Computed values

Q: What does r2SCAN+rVV10 give for olivine-type Mn2SiSe4?
A: The average volume per atom is 22.5 A^3/atom.

Task: estimate the r2SCAN meta-GGA result for SrP2Se6 (space group P-1, no. 2).
Answer: average volume per atom 27.7 A^3/atom

Q: What does r2SCAN meta-GGA give for HfWO4 (space group P2_1/c, no. 14)?
A: The average volume per atom is 11.7 A^3/atom.

Q: What does r2SCAN meta-GGA give for CoGaAl (space group Cmcm, no. 63)?
A: The average volume per atom is 15.0 A^3/atom.

Q: What does HSE06 hybrid DFT give for Sr3La2Sb4 (space group P4_12_12, no. 92)?
A: The average volume per atom is 34.9 A^3/atom.

Q: What does HSE06+D3 give for NbVS4 (space group Pmma, no. 51)?
A: The average volume per atom is 17.5 A^3/atom.

Q: What does r2SCAN+rVV10 give for TiRu2O7 (space group P4_2/mmc, no. 131)?
A: The average volume per atom is 12.2 A^3/atom.

Q: What does r2SCAN meta-GGA give for Sc2HfSi (space group C2/m, no. 12)?
A: The average volume per atom is 21.2 A^3/atom.

Q: What does r2SCAN+rVV10 give for MnNi2Bi (space group Pmna)?
A: The average volume per atom is 17.8 A^3/atom.

Task: estimate the DFT (PBEsol) result for FeCoAl4 (space group P4/mmm, no. 123).
Answer: average volume per atom 12.5 A^3/atom

Q: What does r2SCAN meta-GGA give for V2GaSn (space group P4/nmm, no. 129)?
A: The average volume per atom is 16.7 A^3/atom.

Task: estimate the r2SCAN+rVV10 result for Al3Si4Sb3 (space group Pm, no. 6).
Answer: average volume per atom 25.5 A^3/atom

Task: estimate the r2SCAN+rVV10 result for CoIn2Te4 (space group P-3m1, no. 164).
Answer: average volume per atom 30.9 A^3/atom

Q: What does r2SCAN meta-GGA give for BaAlSn3 (space group C2/m, no. 12)?
A: The average volume per atom is 31.2 A^3/atom.

Task: estimate the optB86b-vdW result for SrB2O3(OH)2 (space group P2_1, no. 4).
Answer: average volume per atom 8.8 A^3/atom

Task: estimate the r2SCAN meta-GGA result for Co3WN5 (space group P3m1, no. 156).
Answer: average volume per atom 10.1 A^3/atom

Q: What does r2SCAN meta-GGA give for Ge2ClF3 (space group P212121)?
A: The average volume per atom is 19.9 A^3/atom.

Q: What does r2SCAN+U give for AuCrF3 (space group P4mm, no. 99)?
A: The average volume per atom is 14.7 A^3/atom.

Q: What does r2SCAN+rVV10 give for GaNbWS5 (space group P-1, no. 2)?
A: The average volume per atom is 18.2 A^3/atom.

Q: What does r2SCAN+rVV10 give for NdTiTe3 (space group Pnma, no. 62)?
A: The average volume per atom is 27.5 A^3/atom.

Q: What does r2SCAN+rVV10 give for Zn2S3 (space group P2_1, no. 4)?
A: The average volume per atom is 20.1 A^3/atom.

Task: estimate the r2SCAN meta-GGA result for LuMoGe (space group Cmcm, no. 63).
Answer: average volume per atom 18.9 A^3/atom

Task: estimate the r2SCAN+rVV10 result for Al2TiS4 (space group P31m, no. 157).
Answer: average volume per atom 19.8 A^3/atom

Q: What does r2SCAN meta-GGA give for Cs2BaI4 (space group C2)?
A: The average volume per atom is 50.2 A^3/atom.